Calculated properties

| Crystal | Symmetry | Case | Theory | Remark | Result |
|---|---|---|---|---|---|
| IGZO | No. 10 | Ga self-interstitial, ordered cation arrangement, net magnetization 0 μB (q = +3), 1 μB (q = +2), local-minimum rather than ground-state structure for q = +3 | DD-r²SCAN | the same atoms are lower as another defect; one charge is never the lowest (negative U); from an extrapolated curve; such values missed their lab check | relaxation energy (charge +2, from the geometry of charge +3) 1.00 eV; Huang Rhys factor (charge +2, from the geometry of charge +3) 25 |
| imidazole adsorbed on Si(100)-(2×1), with one OH and one H on each dimer, and every OH on the same side of the row | - | adsorbed without dissociation, 0.85/nm² | rev-vdW-DF2//r²SCAN+rVV10 | not checked against measurements | adsorption energy (negative if bound) -0.78 eV |
| the reaction MoF5(g) + 5/3 (CH3)2NNH2(g) → Mo(s) + 5/3 CH3NCH2(g) + 5/6 N2(g) + 5 HF(g) | - | - | ωB97M-V with measured sublimation enthalpies | this method missed its lab check | reaction enthalpy at 298 K -0.37 eV |
| gas-phase dissociation Al(vinyl)Cl2 → Al(vinyl)Cl + Cl | - | - | CCSD(T)//ωB97X-D3(BJ) | not checked against measurements | bond dissociation energy at 0 K 5.14 eV |
| Fe-doped polar orthorhombic Hf0.5Zr0.5O2 (Pca2₁) with Fe on 18.8% of cation sites and charge-compensating vacancies on 4.69% of O sites | - | stress-free, one Hf13Zr13Fe6O61 SQS, homogeneous ferroelectric reversal along the tetragonal-mediated path | r²SCAN+rVV10 | an electronic state is unsure; the tetragonal structure is no minimum here, so the path may pass by others | volume per cation site (at the transition state) 33.03 Å³; calculated band gap (at the transition state) 1.56 eV |
| pristine Cu(111) | - | O atom (in O2; bonded to O, and to 2 Cu of the surface) of reacted O3 (split into O2 (on Cu) and O (on Cu)), areal coverage of 1.14 per square nanometer | r²SCAN ΔSCF on r²SCAN+rVV10 geometries | other products may be lower | core-level O 1s binding energy (from the Fermi level, calibrated to one measured line) 530.38 eV |
| HfO2 | P42/nmc | Si on Hf's site | HSE06 | this charge state isn't settled | distance from the Si atom to its nearest neighbour, O (charge +4) 1.68 Å; displacement of the Si atom from the lattice site (charge +4) 0.11 Å; distance from the Si atom to its nearest neighbour, O (charge 0) 1.68 Å; displacement of the Si atom from the lattice site (charge 0) 0.00 Å; distance from the Si atom to its nearest neighbour, O (charge -2) 1.65 Å; displacement of the Si atom from the lattice site (charge -2) 0.11 Å |
| otherwise clean GaAs(001)-c(4×4)β | - | reaction CH3* → CH3(g) (desorption of a radical) at a surface As atom, a neighbouring As bears nothing, the dimer is the middle one of its block, 1.28 nm² cell | r²SCAN+rVV10 | - | length of the As-C bond before it breaks 1.96 Å |
| cobalt disilicide | No. 225 | Li impurity, element-rich limits at μi = μi(pure element) or where a vacancy formation energy reaches zero, other compounds neglected | r²SCAN | this method missed its lab check; this route is in doubt | equilibrium activation energy of diffusion by Si vacancies, from its most stable site (Co-rich) 4.41 eV; equilibrium activation energy of diffusion by Si vacancies, from its most stable site (Si-rich) 5.64 eV |
| gaseous Zn(OSiMe3)2 | - | name: bis(trimethylsiloxo)zinc | ωB97M-V//ωB97X-D3(BJ) | not checked against measurements | vertical ionization energy 9.79 eV; adiabatic ionization energy 8.97 eV; adiabatic electron affinity 0.74 eV; anion vertical detachment energy 2.29 eV |
| α-quartz SiO2 | P3221 | B on Si's site next to Ge on Si's site, charge +1, spin 1, about C1 symmetry, nucleus: Ge with 4 O at 1.71 to 1.79 Å, part of the defect, 3.55 Å from the atom with the most spin | HSE06 | HSE06, which gave the structure, may spread the hole too far; the isotropic part lacks core polarization | isotropic ⁷³Ge hyperfine coupling a 2.43 MHz; axial ⁷³Ge hyperfine coupling b (A∥ = a + 2b) -0.23 MHz |
| amorphous In-Zn oxide (In:Zn = 5:1) | - | O atom (bonded to 3 In; 3.70 Å from the defect) at an O vacancy (charge 0; the missing O was bonded to 3 In and 1 Zn; nearest metals In at 1.8 Å, Zn at 2.4 Å, In at 2.6 Å, In at 2.7 Å and In at 3.0 Å) | LAK on r²SCAN geometries | such values missed their lab check; a learned potential made the glass; it may ionize in a larger cell | quadrupole coupling C_Q of ¹⁷O 5.17 MHz |
| 4H-SiC(0001):H | - | reaction SiHCl(g) + H* → SiH2Cl* (insertion in a surface bond) at a surface Si atom, A = 0.98 nm² per surface cell | r²SCAN+rVV10 | - | zero-point correction to the activation barrier (from the adsorbed state) 0.02 eV; zero-point correction to the transition-state energy (relative to the separated reactants) 0.04 eV; zero-point correction to the adsorption energy before reaction 0.02 eV; zero-point correction to the reaction energy (from the separated reactants to the product) 0.09 eV |
| the reaction TiCpCl3* + H* → TiCl3* + CpH* on Si-terminated C49-TiSi2(021) (axes a < c < b) | - | - | r²SCAN+rVV10//rev-vdW-DF2 | the same calculation in rev-vdW-DF2 missed its lab check; only an estimate, as no saddle converged | activation barrier from the separately adsorbed reactants 1.71 eV |
| CHC adsorbed on Ir(111) with an O precoverage of 7.8 nm⁻² | - | in-plane cell area 1.03 nm² | RPBE//rev-vdW-DF2 | the same calculation in rev-vdW-DF2 missed its lab check on clean surfaces | formation energy (against CH4(g) and H2(g)) 4.54 eV; change in adsorption energy from the clean surface (positive if weaker) 1.33 eV |
| gaseous SiH2(vinyl) | - | name: dihydrido(vinyl)silicon | ωB97M-V//ωB97X-D3(BJ) | - | Si 3p share of the orbital emptied by vertical ionization 69 %; C 2p share of the orbital emptied by vertical ionization 16 %; Si 3s share of the orbital emptied by vertical ionization 8 %; H 1s share of the orbital emptied by vertical ionization 5 %; root-mean-square radius of the orbital emptied by vertical ionization 1.8 Å |